DFT results

## InP0.4375As0.5625/GaSb heterostructure on InP0.4375As0.5625(110)
HSE06 with spin–orbit coupling results
CBO (second layer − the first layer): 0.776 eV
VBO (first layer − the second layer): -0.901 eV
calculated E_g(first layer): 0.742 eV
calculated E_g(second layer): 0.617 eV

## P-6m2 GaSe(0001) on an I4/mmm Sr3Ti2O7(001) substrate
r2SCAN+rVV10 with HSE06 band edges results
VBO (film − the substrate): -0.33 eV
CBO (film − the substrate): -2.00 eV

## MoNi3–InAlP2(110) interface
r²SCAN results
energy per unit interface area: 0.72 J/m^2

## R-3m B13C2(01-12) on top of Pmc2_1 AlGaN2(100) [wurtzite (11-20)]
r2SCAN+rVV10 results
minimum distance across the interface d_min: 1.51 Å
interfacial dipole shift: 0.54 eV

## Fd-3m ZnAl2O4(110) on F-43m BP(110)
r2SCAN+rVV10 results
work of separation (WoS): 1.79 J/m^2
minimum distance across the interface d_min: 1.45 Å
interfacial dipole shift: -1.19 eV

## Cmcm InI(001) on P63/mmc MoTe2(0001)
r2SCAN+rVV10 with HSE06 band edges results
VBO (film − the substrate): 0.29 eV
CBO (film − the substrate): 0.50 eV

## P4/mbm YB4(100) on top of Pnma PbBi2S4(100)
r2SCAN+rVV10 results
remark: this method failed a lab check: work of separation
work of separation (WoS): 2.23 J/m^2

## Mo(110) on N-ended MoN(11−20) (δ-MoN structure)
r2SCAN+rVV10 results
interfacial cleavage energy: 3.59 J/m^2
work of adhesion (capped at twice the metal surface energy): 3.59 J/m^2
Young–Dupré contact angle: 86 degrees
interfacial distance: 1.15 Å

## Hf2Pd–diamond(110) interface
r2SCAN with HSE06 band edges results
remark: this method failed its lab check
n-type barrier height: 4.37 eV
p-type barrier height: 0.93 eV

## V3Sn–3C-SiC(001) interface
r²SCAN results
energy per unit interface area: 2.03 J/m^2

## Ia-3 Mg3P2(110) on a F-43m ZnTe(110) substrate
r2SCAN+rVV10 with HSE06 band edges results
VBO (film − the substrate): -0.85 eV
CBO (film − the substrate): -0.65 eV

## crystalline Ni3Ir in contact with a-Al2O3, with 4.5 O/nm² at the interface
r²SCAN results
remark: a learned potential made the glass; this method failed its lab check
effective work function of the metal on the dielectric: 5.783 eV

## largely disordered NiTi on amorphous HfSiO4
r²SCAN results
remark: a learned potential made the glass; this method failed its lab check
effective work function of the metal on the dielectric: 4.011 eV

## TaNi3 on 4H-SiC(000-1)
r2SCAN with HSE06 band edges results
remark: this method failed its lab check
n-type barrier height: 1.28 eV
p-type barrier height: 1.86 eV

## Pnma Cd2GeAs4(001) on top of Pm-3m SrMnO3(100)
r2SCAN+rVV10 results
work of separation (WoS): 1.51 J/m^2
minimum distance across the interface d_min: 2.27 Å
interfacial dipole shift: -1.59 eV

## P6_3/mmc BN(0001) on a P4_2/mnm MgF2(110) substrate
r2SCAN+rVV10 with HSE06 band edges results
VBO (film − the substrate): 4.71 eV
CBO (film − the substrate): 0.60 eV

## F-43m ZnSe(110) with a Pm-3n Mo3Si(110) overlayer
r2SCAN+rVV10 with HSE06 band edges results
remark: this method failed a lab check: a barrier's change between two metals on one substrate
n-type barrier height: 0.82 eV
p-type barrier height: 1.52 eV

## ZrSi–Ga2AsSb(110) interface
r²SCAN results
energy per unit interface area: 0.88 J/m^2

## P-4m2 AlInAs2(112) [zincblende (110)] on an I4_1/amd ScVO4(101) substrate
r2SCAN+rVV10 with HSE06 band edges results
VBO (film − the substrate): 3.50 eV
CBO (film − the substrate): 0.76 eV

## a-Lu0.8Nb0.2O1.7 deposited on Ge
dielectric-dependent PBE0 results
remark: a learned potential made the glass; this method failed its lab check
calculated E_g (insulator): 5.447 eV

## amorphous La0.6Sc0.4O1.5 on SiGe
dielectric-dependent PBE0 results
remark: a learned potential made the glass; this method failed its lab check
calculated E_g (insulator): 5.372 eV

## P-4m2 CdZnTe2(100) [zincblende (110)] on a P-4m2 InGaSb2(112) [zincblende (110)] substrate, lattice match 3
r2SCAN+rVV10 results
remark: not checked against measurements
VBO (film − the substrate): -0.66 eV
CBO (film − the substrate): 0.61 eV

## P6/mmm NbB2(10-11) on top of F-43m ZnTe(110)
r2SCAN+rVV10 results
minimum distance across the interface d_min: 2.19 Å
interfacial dipole shift: -0.15 eV

## amorphous SiO2/largely crystalline HfO2 with an oxide layer of Gd (dose 3.6×10¹⁴ cations/cm²)
r²SCAN results
remark: a learned potential made the glass; this method failed its lab check
threshold voltage shift: -0.266 V
Δt (thickness added to the stack): 1.327 Å
(E − E_crystalline oxide) per cation: -0.252 eV

## Cmcm Ca3VN3(001) on a P4_2/mnm MnO2(101) substrate
r2SCAN+rVV10 with HSE06 band edges results
VBO (film − the substrate): 0.79 eV
CBO (film − the substrate): 0.93 eV

## Fd-3m Ge(110) on a F-43m CdS(110) substrate
r2SCAN+rVV10 results
VBO (film − the substrate): 1.62 eV
measured: the interface of Ge with CdS: valence band offset = 1.75 eV (Ge's edge is the higher, (10-10) face, no intralayer, Ge overlayer on CdS, photoemission)

## I-42d CuBSe2(101) on top of Pnma Ca2GeO4(010)
r2SCAN+rVV10 results
work of separation (WoS): 1.08 J/m^2
minimum distance across the interface d_min: 1.37 Å
interfacial dipole shift: 1.67 eV

## Pm-3m YPd3(100) on top of P2_13 RuSi(100)
r2SCAN+rVV10 results
remark: this method failed a lab check: work of separation
work of separation (WoS): 3.42 J/m^2

## K–6H-SiC(000-1) interface
r²SCAN results
energy per unit interface area: 2.49 J/m^2

## Fd-3m Si(111) on a Cmc2_1 Si2N2O(010) substrate
r2SCAN+rVV10 with HSE06 band edges results
VBO (film − the substrate): 2.36 eV
CBO (film − the substrate): -3.18 eV

## PdCoO2–c-BN(001) interface
r2SCAN with HSE06 band edges results
remark: this method failed its lab check
n-type barrier height: 4.80 eV
p-type barrier height: 0.98 eV

## Pm-3m TiIr3(110) on top of I4_1/amd ScVO4(101)
r2SCAN+rVV10 results
remark: this method failed a lab check: work of separation
work of separation (WoS): 1.65 J/m^2